Calculated properties

r²SCAN predicts that HfSi3O8 (space group P2/m) has a calculated density of 6.081 g/cm3, a mean nearest-neighbour distance of 1.811 angstrom, a cell parameter a of 4.323 angstrom, a length of lattice vector b of 2.808 angstrom, a c of 8.789 angstrom and a β angle of the conventional unit cell of 90.24 degrees.

GGA-PBEsol gives B3Cr2W (space group #63) a V/N of 8.9 Å3/atom.

MACE-MPA-0 (machine-learned potential) gives PrB6 (praseodymium hexaboride) (space group #221) (remark: not the ground state) a wavenumber of the lowest-lying optical phonon at the Brillouin zone centre (negative if imaginary) of 83.85 cm-1.

HSE03 gives Mg6S3Se2Te (space group P3m1) a calculated direct band gap of 2.010 eV.

GGA-PBE gives AsCs2I6Li (space group #123) ((001) biaxial strain, ε_∥ = +3%, ε_⊥ = 0) an electronic DOS in a window of about ±0.2 eV centered on the Fermi energy of 0.388 states/eV per atom, an E(ε) − E(0) of 8.870 meV atom⁻¹ and a mean in-plane stress (negative in compression) of 0.978 GPa.

SevenNet-l3i5 (machine-learned potential) predicts that B20 nickel monosilicide (space group #198) has a wavenumber of the lowest-lying optical phonon at the Brillouin zone centre (negative if imaginary) of 119.2 cm-1.

rSCAN predicts that Ga2N3Y (space group #164) (remark: doubtful) has a hole effective mass (harmonic mean over directions) of 0.720 m_e.

LDA predicts that Cs2F4Hg (space group #139) (-1.5% (001) biaxial strain) has a strain component in the direction normal to (001) of 1.324 %.

GGA-PBEsol gives HfMoNbN3 (space group Imm2) (at 16 GPa) a cell parameter a of 3.025 angstrom, a length of lattice vector b of 4.310 angstrom, a c of 9.371 angstrom, a calculated density of 11.13 g/cm3, a mean nearest-neighbour distance of 2.122 angstrom and an average Mo-site bond length (6 nearest neighbors) of 2.192 angstrom.

GGA-PBE predicts that Bi8Mn8RuZn7 (space group #225) has a maximum spin magnetic moment on a single atom of 3.310 Bohr magnetons.

GGA-PBEsol gives As2I2Na3Sb (space group #42) (remark: without LO-TO splitting) a highest phonon wavenumber at q = 0 (without LO–TO splitting) of 262 cm-1.

r²SCAN gives Si5Sn (space group #156) (-1.2% (0001) biaxial strain) an E(ε) − E(0) of 4.088 meV atom⁻¹ and a mean in-plane stress (negative in compression) of -2.464 GPa.